First-principles data

We ran HSE12s on A15 V3Ge (space group Pm-3n) (-1.5% uniaxial strain along [001]) and found that its lowest optical phonon at the zone centre (negative if imaginary) is 113.2 cm⁻¹.
When BaCaSbF (space group P4/nmm) (on the lattice of BaCaAsF) is calculated with DD-PBE0, the computed band gap is 1.9 eV.
When YB (space group R-3m) is calculated with HSE03, the lowest optical phonon at the zone centre (negative if imaginary) is 136.9 cm⁻¹.
We ran r2SCAN on LiSe2 (space group P21/c) (remark: without LO-TO splitting) and found that its highest zone-center phonon is 355 cm-1.